Task: estimate the HSE06 result for ordered K2S0.5Te0.5 [R-3m] (in the unit cell of Rb4STe).
Answer: computed Eg (direct) 2.471 eV

Q: What does LDA give for Zn3CdSTe3 [R3m]?
A: The computed Eg (direct) is 0.839 eV.

Q: What does evGW0@r2SCAN give for InAlGa2As3Sb [Cm]?
A: The computed Eg (direct) is 1.076 eV.

Q: What does HSE06 give for Bi2Te3 [P21/m]?
A: The computed Eg (direct) is 1.457 eV.
Experimentally, Bi2Te3 (R-3m) has a smallest direct gap of 0.18 eV.

Task: estimate the CAM-B3LYP result for Zn2Mg3S3Se2 [R3m] (P = 1 GPa).
Answer: computed Eg (direct) 5.863 eV

Task: estimate the HISS result for Bi2GeO5 [Cmc21] (ε_biax = +2% in the (001) plane).
Answer: computed Eg (direct) 4.486 eV
Measurements on Bi2GeO5 (orthorhombic, Cmc21) find an optical gap of 3.35 eV (powder, nanostructure, from absorption edge near 370 nm, nanosheet microflowers, UV-vis diffuse reflectance).

Task: estimate the DD-PBE0 result for TlYSe2 [P63/mmc].
Answer: computed Eg (direct) 2.858 eV

Q: What does TASK give for Li2Rb2GeO4 [C2/m] (in the unit cell of Rb2Li2PbO4)?
A: The computed Eg (direct) is 3.624 eV.